{"formula": "gas-phase reaction ZrCl3(OCH2CF3) → ZrCl3 + OCH2CF3", "xc": "ωB97M(2)//PBE0-D3(BJ)", "remark": "not checked against measurements", "bond dissociation enthalpy (BDE) at 298 K [kJ/mol]": 487.3}
{"formula": "amorphous indium gallium zinc oxide with an atomic ratio of In:Ga:Zn = 2:1:1", "case": "O atom (bonded to 2 In and 1 Ga; to 2 In, 1 Ga and 1 Zn without the defect; 2.41 Å from the defect) at an O vacancy (charge +2; the missing O was bonded to 1 In, 2 Ga and 1 Zn; nearest metals Ga at 2.1 Å, Ga at 2.2 Å, In at 2.7 Å, Ga at 3.0 Å and Zn at 3.1 Å)", "xc": "r²SCAN", "remark": "such values missed their lab check; a learned potential made the glass; includes a lasting rearrangement of the glass", "¹⁷O quadrupole coupling constant (C_Q) [MHz]": 5.21, "EFG tensor asymmetry": 0.52}
{"formula": "CF4/hydroxylated α-Al2O3(0001), bridging OH density 15.3 nm⁻²", "case": "adsorbed as the whole molecule, 0.73 per square nanometre", "xc": "RPBE-D3//r2SCAN+rVV10", "remark": "not checked against measurements", "adsorption energy, negative when adsorption is favourable [eV]": -0.19}
{"formula": "gas-phase dissociation HfCp(NH2)⁻ → HfCp⁻ + NH2", "xc": "ωB97M-V//ωB97X-D3(BJ)", "remark": "not checked against measurements", "dissociation energy (T = 0 K) [eV]": 4.50}
{"formula": "adsorbate-free Rh(111)", "case": "C atom (bonded to H and 2 C, and to Rh of the surface) of intact adsorbed hexafluoroacetylacetone (enol), surface coverage 1.01 nm⁻²", "xc": "PBEsol ΔSCF on r2SCAN+rVV10 geometries", "remark": "its lab check passed, but had no case like this", "binding energy Eb of the carbon 1s level with respect to the Fermi energy after calibration to one experimental line [eV]": 284.46}
{"formula": "formation of MoCl4 and CH3Cl from MoCl5 and CH3 via gas-phase abstraction", "xc": "transition-state theory with Eckart tunneling on r2SCAN-D4//ωB97X-D3(BJ)", "remark": "not checked against measurements; overstated, as the saddle lies below the reactants", "log10 k at 100 °C (high-pressure limit, k in cm³ molecule⁻¹ s⁻¹)": -15.5, "log10 k at 200 °C (high-pressure limit, k in cm³ molecule⁻¹ s⁻¹)": -15.2, "log10 k at 300 °C (high-pressure limit, k in cm³ molecule⁻¹ s⁻¹)": -15.0, "log10 k at 400 °C (high-pressure limit, k in cm³ molecule⁻¹ s⁻¹)": -14.8}
{"formula": "CuCl + H2O2 → Cu(OOH) + HCl (gas-phase protonolysis)", "xc": "collision-limit rate theory on r2SCAN-D4//ωB97X-D3(BJ)", "remark": "the same calculation in ωB97M-V missed its lab check on rates; no saddle was found, and the real rate may be far lower", "upper-bound log₁₀[k∞(100 °C)/(cm³ molec⁻¹ s⁻¹)]": -22.6, "upper-bound log₁₀[k∞(200 °C)/(cm³ molec⁻¹ s⁻¹)]": -19.7, "upper-bound log₁₀[k∞(300 °C)/(cm³ molec⁻¹ s⁻¹)]": -17.7, "upper-bound log₁₀[k∞(400 °C)/(cm³ molec⁻¹ s⁻¹)]": -16.4}
{"formula": "rhombohedral Al5Mo", "sg": "No. 167", "case": "at stoichiometry", "xc": "RPBE + transition-state theory with r2SCAN vibrations", "remark": "the same calculation in r2SCAN missed its lab check on diffusion in compounds; a lower path may exist", "Ea of Al net-transport diffusivity (not tracer) at 300 °C, ⊥ c [eV]": 1.24, "lg(D⊥c/(cm²/s)) of Al, net-transport non-tracer diffusivity, T = 100 °C": -18.4, "lg(D⊥c/(cm²/s)) of Al, net-transport non-tracer diffusivity, T = 300 °C": -12.6, "lg(D⊥c/(cm²/s)) of Al, net-transport non-tracer diffusivity, T = 400 °C": -11.0}
{"formula": "intermediate 1 in the scission of the Ge-O bond of GeO2 (cluster model Ge(OH)F2-OGe(OH)3) by HCl in an aqueous medium", "case": "3 further explicit waters, etchant at 1 mol/L, its parts already together, associative path; at this point: adduct", "xc": "B3LYP-D4/C-PCM", "Ge–O_LG distance (LG: leaving group) [Å]": 1.793, "internuclear separation R(Ge–Cl) of the new bond [Å]": 2.188, "angle between the newly bound group and the leaving group at the reaction center [degrees]": 117}
{"formula": "gas-phase dissociative ionization e⁻ + Ta(iPr)Cl4 → TaCl4⁺ + iPr + 2 e⁻", "xc": "r2SCAN-D4//ωB97X-D3(BJ)", "remark": "not checked against measurements", "thermochemical threshold at 0 K [eV]": 8.98}
{"formula": "bare CoSi2(111), ending in a Si-Co-Si trilayer", "case": "surface Co atom (bonded to H and 7 Si, and to B of the adsorbate; 0.4 Å below the adsorbate-free surface's top heavy atom) beside reacted B2H6 (split into B2H5 (on Co and Si) and H (on Co)), coverage 0.91 per nm²", "xc": "RPBE ΔSCF on r2SCAN+rVV10 geometries", "remark": "its lab check passed, but had no case like this; its calibration, in a metal, may not carry over; other products may be lower", "binding energy Eb of the cobalt 2p3/2 level with respect to the Fermi energy after calibration to one experimental line [eV]": 778.63}
{"formula": "SiF4 adsorbate on a clean TiO2(101) substrate (anatase phase)", "case": "adsorbed as the whole molecule, 0.86 per square nanometre", "xc": "r2SCAN+rVV10", "remark": "at best metastable, as a reacted form is lower in r2SCAN+rVV10", "net QTAIM charge of the adsorbate [e]": 0.03, "shift in the local vacuum level above the surface upon adsorption [eV]": 0.73}
{"formula": "wurtzite GaN alloyed with Lu at 16.7% of the cation sites", "case": "(0001) film, biaxial strain ε = -1%, one quasi-random cation arrangement in a Ga40Lu8N48 cell", "xc": "r²SCAN", "remark": "not checked against measurements", "kt^2 [%]": 2.8}
{"formula": "rutile TiO2 with 3 Sc for Ti and 1 interstitial Sc in 16 formula units", "case": "lowest arrangement found, stress-free, space group P1, the ideal rutile cell's axes a ≤ b", "xc": "r2SCAN+rVV10", "remark": "not checked against measurements; the rutile cell can't hold a distortion that may lower it; undoped rutile TiO2 comes out much too soft; includes local shifts around the defects", "average polar displacement of Ti along a [Å]": 0.012, "average polar displacement of Ti along b [Å]": 0.007, "mean polar off-centring of titanium along the c axis [Å]": 0.026, "ionic polarization P_ion (nominal charges) [μC/cm2]": 3.7}
{"formula": "otherwise hydrogen-covered 4H-SiC(000-1)", "case": "reaction CH3Cl(g) → CH3* + Cl* (dissociative adsorption) at two neighbouring top atoms (bare C and bare C), surface cell area 0.98 nm²", "xc": "transition-state theory on rev-vdW-DF2//r2SCAN+rVV10", "remark": "r2SCAN+rVV10 missed its lab check on barriers; a higher saddle may lie on the way; a spin crossing wasn't calculated", "log10 of the reaction rate per free site in s⁻¹ from the gas at 1 Torr and 1100 °C": 1.2, "log10 of the reaction rate per free site in s⁻¹ from the gas at 1 Torr and 1350 °C": 1.6, "log10 of the reaction rate per free site in s⁻¹ from the gas at 1 Torr and 1600 °C": 2.0}
{"formula": "amorphous In-Zn-O with In:Zn = 1:1", "case": "H atom (neighbours Zn at 1.59 Å (which has 3 O), Zn at 1.78 Å (3 O); nearest O at 2.58 and 2.63 Å) at an O vacancy holding one H (charge -1; as H on metal; the missing O was bonded to 2 In and 1 Zn; nearest metals In at 1.6 Å, In at 1.8 Å, Zn at 2.3 Å, In at 3.2 Å and In at 3.3 Å)", "xc": "LAK on r2SCAN geometries", "remark": "such values missed their lab check, which had only other elements; a learned potential made the glass; the structure isn't a minimum in HSE06; it may ionize in a larger cell; metals trap two of the electrons, and in HSE06 such forms are almost never as stable as charge +1", "electric quadrupole coupling constant C_Q of the ²H nucleus [MHz]": 0.055, "EFG tensor asymmetry": 0.59}